First-principles data

ωB97X-D3(BJ) gives gaseous Mo(CO)5(PH3)⁻ (doublet, in loosely held pieces, anion of: pentacarbonyl(phosphine)molybdenum) a Hirshfeld atomic charge of Mo of 0.13 e and a Hirshfeld ρ$_s$(Mo) of 0.26.